Computed values

Crystal & Space group & System & Theory & Remark & lg c$_d$ at thermal equilibrium, 400 °C, stoichiometric material, c$_d$ per lattice site & log10 of the equilibrium defect concentration per lattice site at 400 °C with 0.2 at.% excess Si & log10 of the equilibrium defect concentration per lattice site at 400 °C with 0.2 at.% excess V \\
\hline
VSi2 & P6222 & V vacancy & RPBE + dilute-defect thermodynamics with r2SCAN vibrations & the same calculation in r2SCAN missed its lab check on diffusion in compounds & -13.3 & -2.5 & -20.6 \\